formula, symmetry, case, method, remark, result, observed
inverse spinel NiFe2O4, Imma, (110)-oriented surface, r²SCAN+U, -, ionization energy 5.60 eV, -
tetragonal NdPt2AlSi, P4/nmm, (101)-oriented surface, r2SCAN, -, surface energy 1.45 J/m2, -
chalcopyrite MgGeAs2, -, -, DD-r²SCANH with spin-orbit coupling, -, calculated band gap 1.59 eV, -
Cu3AsS4, I-42m, -, "the study of doping limits (r²SCAN, against HSE06's band edges)", -, n-type doping limit below the conduction-band bottom 0.139 eV; p-type doping limit above the valence-band top -1.17 eV, -
monoclinic AlNbO4, C2/m, -, r²SCAN+rVV10, -, volume 11.7 Å³/atom, -
hexagonal LaPd2In, P63/mmc, (10-13)-oriented surface, the study of adsorption in HSE06 (starting from r²SCAN's structures), -, adsorption energy of H by HSE06 -0.53 eV; adsorption energy of S by HSE06 -2.478 eV; adsorption energy of H less that of S by HSE06 1.95 eV, -
triclinic Ag7CuCd4Si4S16, P1, no spin, r²SCANh, -, density 4.50 g/cm³, -
V4IrC2, Cmcm, -, r2SCAN, -, density 8.83 g/cm³; energy above competing phases 99 meV/atom; cohesive energy 6.40 eV/atom; states at Fermi level 0.65 per eV per atom, -
triclinic Cu15AuAl16Se24S8, P1, -, B3LYP, -, calculated band gap with spin-orbit coupling 2.53 eV; density 4.37 g/cm³; energy above competing phases 16 meV/atom, -
tetragonal ordered CdTe0.25Se0.75, I-42m, -, "the study of doping limits (r²SCAN, against HSE06's band edges)", -, p-type doping limit above the valence-band top -0.06 eV; n-type doping limit below the conduction-band bottom -0.89 eV; lower doping limit -0.89 eV, -
Sm2HgO4, C2/m, -, a search for surface states (r²SCAN), may differ on a face or cut of like energy; 4f levels left out, calculated reach of empty surface states into the gap 0.00 eV; calculated reach of filled surface states into the gap 0.20 eV; calculated part of the gap that surface states fill 0.20 eV, -
VFe2Be, Fm-3m, (311) surface, r2SCAN, -, work function 4.10 eV, -
trigonal Ni31Si12, P321, O_i center, PBEsol, -, binding energy of one added O atom 0.09 eV; volume that one added O atom takes up 8.9 Å³; change of the cell's net moment with one O atom added 0.00 μB, -
Bi7Zn16InV8O48, P1, -, r2SCAN, -, net moment 0.00 μB/atom, -
Zr2TiN3, Immm, -, r2SCAN, -, net moment 0.00 μB/atom, -
monoclinic SrAl4O7, C2/c, -, an optimally tuned hybrid with spin-orbit coupling, -, calculated band gap 7.49 eV, "SrAl4O7 (C2/c): optical gap = 5.11 eV (powder, doped with 15% Dy3+, combustion synthesis, UV absorption)"